* Ga<sub>2</sub>SiO<sub>4</sub> in Pna2<sub>1</sub>, (210) slab: DFT-r2SCAN surface energy per unit area 0.6 J/m²
* Cs2Sc3O2N2 in P-3m1: r2SCAN+rVV10 ΔH<sub>f</sub> -2.3 eV per atom
* LaGaSe3 in Pnma: DFT-r2SCAN net magnetic moment μ 0.0 Bohr magnetons per atom
* Cu<sub>3</sub>Bi<sub>2</sub>YO<sub>3</sub>Se<sub>3</sub> in Pmmn: DFT-r2SCAN B<sub>0</sub> 89 GPa
* PbNb2S4 in R-3m: r2SCAN+rVV10 ΔH<sub>f</sub> -1.1 eV per atom
* NaSi<sub>6</sub>N<sub>4</sub> in Cc, (041) slab: DFT-r2SCAN (remark: may be polar) surface energy per unit area 1.6 J/m²
* Zr2MoMnGe2 in P-4m2: DFT-r2SCAN ΔH<sub>f</sub> -0.6 eV per atom
* Nb<sub>4</sub>MgLi<sub>2</sub>O<sub>8</sub> in P2/m, (001) slab: DFT-r2SCAN ionization potential 1.4 eV
* MoY<sub>3</sub>O<sub>6</sub> in R-3, (0001) slab: r2SCAN+U adsorption energy of atomic hydrogen on a surface anion -0.52 eV
* Pt<sub>9</sub>Co<sub>4</sub>Fe<sub>2</sub>Sc in P4/mmm, (112) slab: DFT-r2SCAN workfunction 4.7 eV
* calcium metaborate(I), (001) slab: band alignment in G0W0 (on r2SCAN's bands) E<sub>vac</sub> − E<sub>VBM</sub> (G0W0, lowest-energy surface) 8.42 eV, E<sub>vac</sub> − E<sub>CBM</sub> (G0W0, most stable face) -0.14 eV
* La8GaAl7O24 in Pm-3m: r2SCANh net magnetic moment μ 0.0 Bohr magnetons per atom
* CuBe11Se12 in Fdd2: r2SCANh calculated energy gap 0.5 eV
* SiAs<sub>2</sub>Te<sub>4</sub> in R-3m: r2SCAN+D4 G-modulus 28 GPa, Young's modulus (Y) 67 GPa
* indium(III) oxide (In<sub>2</sub>O<sub>3</sub>) in Pbcn: DFT-r2SCAN elongation of the equilibrium crystal shape 1.02, equilibrium crystal shape (ECS) flatness 1.08, Wulff area ratio A<sub>hkl</sub>/A<sub>total</sub> for the dominant form 25 %, mean specific surface energy of the Wulff polyhedron 1.42 J/m², E<sub>form</sub> (5 nm NP) -1.676 eV per atom, sphericity of the Wulff shape 0.96
* FeB-type titanium monoboride, (210) slab: RPBE adsorption energy of atomic oxygen at the GGA-RPBE level -2.19 eV
* Sr<sub>4</sub>BaO<sub>5</sub> in R-3m: DFT-HSE06 calculated energy gap 4.4 eV
* ZnCdMgAs<sub>2</sub> in P3m1: DFT-r2SCAN G-modulus 14 GPa, Young's modulus (Y) 37 GPa
* Mn5Al4Bi in P4/nmm, no. 129: DFT-r2SCAN G-modulus 31 GPa, Young's modulus (Y) 78 GPa
* Ag2HfTeO6 in P-31c: DFT-HSE06 calculated minimum direct energy gap 2.79 eV
* LiTi5O4 in P63/mmc, (0001) surface: r2SCAN+rVV10 surface energy per unit area 1.3 J/m²
* Al7As5Se3 in Pmc21, (010) surface: r2SCAN+rVV10 ionization potential 6.0 eV
* Ca<sub>2</sub>SrN<sub>2</sub> in C2/m, (20-1) slab: DFT-r2SCAN surface energy per unit area 0.7 J/m²
* CrCa<sub>7</sub>Sr<sub>8</sub>O<sub>16</sub> in P-1: r2SCAN0 ΔH<sub>f</sub> -2.9 eV per atom
* Mg<sub>2</sub>GeSiP<sub>4</sub> in I-4, start: r²SCAN: GW (G0W0 from r2SCAN) calculated energy gap 2.3 eV
* lithium disilicate (Li<sub>2</sub>Si<sub>2</sub>O<sub>5</sub>) in Pbcn: DFT-r2SCAN electronic part of the relative permittivity at the r²SCAN level 2.45
* NiMgTb<sub>4</sub> in F-43m: DFT-r2SCAN G-modulus 22 GPa, Young's modulus (Y) 58 GPa
* MoNbTe<sub>3</sub>I in Pmmn: r2SCAN+rVV10 G-modulus 28 GPa, Young's modulus (Y) 67 GPa
* NiMgY<sub>2</sub>O<sub>6</sub> in R-3: r2SCAN+U calculated energy gap 1.9 eV
* AlPt<sub>5</sub>Ta in P4/mmm: DFT-r2SCAN average volume per atom 16 A^3/atom
* InCuSr<sub>2</sub>O<sub>4</sub> in P2<sub>1</sub>/c: DFT-r2SCAN net magnetic moment μ 0.0 Bohr magnetons per atom
* BiCaKF<sub>6</sub> in Cmcm: DFT-r2SCAN ΔH<sub>f</sub> -3.2 eV per atom